DFT results

A (100)-oriented surface of Sn2ZnO3 (tin zinc oxide) in C2/m (4.4 Å film) was studied in HSE06@PBE, where its electron affinity χ equals 3.63 eV.

B substituting for Si (site 2 of 6) in C2Si3 in Cm (8.33% B) was studied in GGA-PBEsol, where its near-Fermi-level density of states (DOS, window half-width ≈ 0.4 eV) equals 0.035 states/eV per atom.

Within DFT-LDA, a (11-20)-oriented surface of tungsten monophosphide in P-6m2 (11.2 Å film) is found to have a near-Fermi-level density of states (DOS, window half-width ≈ 0.2 eV) of 0.563 states/eV per atom.

A neutral vacancy on the O sublattice (VO) (next to 6 Mg) in Mg3ZnO4 (magnesium zinc oxide) in Pm-3m (32-atom cell) was studied in HSE06 hybrid DFT, where its calculated widest gap in the density of states around EF equals 2.382 eV and its calculated electronic gap between occupied and empty levels equals 2.382 eV.

Within r2SCAN meta-GGA, Ba1 Ca1 O6 Ti1 Zr1 in F-43m is found to have a highest zone-center phonon frequency of the computed cell of 834.7 cm⁻¹.

Within WC, Br1 Cl1 Sb2 Sn4 in P2/m (remark: doubtful: it includes the strain energy of another functional's geometry) is found to have a mixing enthalpy with respect to R-3m Sn2SbCl and R-3m Sn2SbBr of 2.906 meV atom⁻¹.

Within GGA-PBEsol, Y2Sc3InN6 (yttrium scandium indium nitride) in Cm is found to have a length of lattice vector a of 16.93 angstrom, a unit cell dimension b of 3.288 angstrom and a lattice parameter c of 5.714 angstrom.

Within PBE+D3(BJ), Hf3 S1 Se5 in P3m1 is found to have a length of lattice vector a of 3.694 angstrom and a lattice parameter c of 18.07 angstrom.